Simulation summary

compound & symmetry & case & experiment & method & remark & result \\
\hline
Pd1 Se5 Ta2 & Cmcm, #63 & - & - & r2SCAN+D3(BJ) & - & computed band gap 0.0 eV \\
Al5P2As3 & Cm & Sn substituting for As (site 3 of 3), 1 in 9 & - & PBE & - & lattice parameter a 6.923 Å; unit-cell edge length b 3.998 Å; lattice parameter c 16.66 Å; average distance from the impurity site to the 4 nearest atoms 2.621 Å; change in cell volume per atom 1.901 % \\
ordered HgSe0.5S0.5 & P-4m2, #115 & neutral v_Se center, supercell of 32 atoms & - & LAK & - & computed max. energy gap near EF 0.903 eV; computed gap between the highest occupied and lowest unoccupied levels 0.903 eV \\
Al2 Mg1 & I41/amd, #141 & Si_Al center, +1.5% biaxial strain in the (001) plane, 1/16 doping & - & PBEsol & - & lattice parameter a 5.476 Å; lattice parameter c 7.468 Å; average distance from the impurity site to the 6 nearest atoms 2.658 Å; change in cell volume per atom -0.480 % \\
WSeTe & P63mc & Mo substituting for W, under -1.5% of biaxial strain in the (0001) plane, 1 in 8 & - & PBE+D3(BJ) & - & substitutional energy -0.5 eV \\
As5 Ga3 In3 Sb1 & Cm, #8 & - & - & PET-MAD-S 1.6 (machine-learned potential) & - & formation energy -0.4 eV/atom \\
ordered Ga0.75Al0.25As & Cm, #8 & (010) surface, film thickness 6.1 Å & Ga0.75Al0.25As (alloy, F-43m): band gap 1.81 eV (film, 300 K, direct, reflectivity) & HSE06@PBE & - & computed band gap 1.5 eV \\
Ag1 Pd2 Sn2 & P3m1, #156 & (11-20) surface, film thickness 4.4 Å & - & PBE & doubtful & DOS near EF (about ±0.2 eV) 0.480 states/eV per atom \\